DFT results

[DFT (r2SCAN)] In₂Au₄La₃ (C2/m): number of 5d electrons per lanthanum atom in filled states = 2.1, barycentre of the filled part of the La 5d band referenced to the Fermi energy = -2.49 eV, number of 4f electrons per lanthanum atom in filled states = 0.2, barycentre of the filled part of the La 4f band referenced to the Fermi energy = -1.85 eV, number of 5d electrons per gold atom in filled states = 9.6, barycentre of the filled part of the Au 5d band referenced to the Fermi energy = -4.81 eV
[r2SCAN+rVV10] CsK3Tl2Br6 (C2/m): electron DOS mass mde = 0.80 mₑ, conduction band effective density of states Nc at room temperature = 1.8e+19 cm^-3, energy difference between the first and second conduction bands = 0.04 eV, effective hole mass = 2.2 mₑ, hole density-of-states effective mass = 2.3 mₑ, effective density of states at the valence band edge at room temperature = 8.7e+19 cm^-3
[DFT (r2SCAN)] Zn₃AuNi₂Zr₃ (P-62m): unscreened plasma frequency = 3.50 eV, root-mean-square Fermi velocity = 3.72 ×10⁵ m/s, product of resistivity and mean free path = 15.8 ×10⁻¹⁶ Ω m², lowest plasma frequency ωp = 2.44 eV, maximum plasma frequency = 4.98 eV, figure of merit ρλ along the optimal transport axis = 8.38 ×10⁻¹⁶ Ω m²
[hybrid DFT (HSE06)] Pu₂CeRb₂S₆ (C2/m): calculated VBM–CBM gap = 1.12 eV
[DFT (r2SCAN)] SrCa2HgF8 (Pmmm): electron DOS mass mde = 0.89 mₑ, conduction band effective density of states Nc at room temperature = 2.1e+19 cm^-3, energy difference between the first and second conduction bands = 3.90 eV, effective hole mass = 4.3 mₑ, hole density-of-states effective mass = 6.2 mₑ, effective density of states at the valence band edge at room temperature = 3.9e+20 cm^-3
[hybrid DFT (HSE06)] InAg₂KF₆ (P2₁/c): calculated VBM–CBM gap = 3.66 eV
[DFT (r2SCAN)] MoNiAs2 (P63/mmc): abs(CQ) for Ni = 5.50 MHz, frequency of the uppermost Ni NQR line = 2.75 MHz, principal component of the electric field gradient at the arsenic site = 2.61 ×10²¹ V/m², As-site field-gradient asymmetry parameter = 0.00, abs(CQ) for As = 19.6 MHz, frequency of the uppermost As NQR line = 9.82 MHz
[DFT (r2SCAN)] Rh₂RuSc₄ (R-3m): E_f = -0.75 eV per atom
[DFT (r2SCAN)] Rh₆BaAs₄ (P-6m2): minimum Rh–As interatomic distance = 2.52 Å, minimum Ba–As interatomic distance = 3.13 Å
[r2SCAN+U+rVV10] Ni₃Ge₂O₉H₄ (P31m): minimum O–H interatomic distance = 0.96 Å, minimum Ge–O interatomic distance = 1.72 Å, minimum Ni–O interatomic distance = 2.03 Å
[hybrid DFT (HSE06)] ScCl₃·6H₂O (P2₁/c): calculated VBM–CBM gap = 6.21 eV
[DFT (r2SCAN)] ScRh2Al (P4/mmm): interband imaginary permittivity ε″ at 0.5 eV = 65, interband imaginary permittivity ε″ at 0.75 eV = 60, interband imaginary permittivity ε″ at 1 eV = 39, interband imaginary permittivity ε″ at 1.25 eV = 25, interband imaginary permittivity ε″ at 1.5 eV = 20, interband imaginary permittivity ε″ at 2 eV = 17
[r2SCAN+rVV10] ZnAg₂Ba₆ (Fmmm): E_f = -0.15 eV per atom
[r2SCAN shifted to the HSE06 gap] Ca₃P₂F (C2/c): long-wavelength refractive index = 2.46, high-frequency dielectric constant = 6.04, index of refraction at 589 nm = 2.75, birefringence Δn at long wavelengths = 0.197, double refraction for 589 nm light = 0.316, direct optical absorption onset E_onset at 1 μm⁻¹ = 2.24 eV
[DFT (r2SCAN)] Sr₆YScB₆O₁₈ (R-3): mean Bader atomic volume of strontium = 16.5 Å³, mean Bader atomic volume of yttrium = 12.4 Å³, mean Bader atomic volume of scandium = 8.1 Å³, mean Bader atomic volume of boron = 1.5 Å³, mean Bader atomic volume of oxygen = 15.2 Å³
[r2SCAN+U shifted to the HSE06 gap] MgVF6 (P-1): n (λ = 589 nm, E at 55° to b) = 1.54, n(589 nm) at 27° from the a axis = 1.56, n (λ = 589 nm, E at 47° to b) = 1.57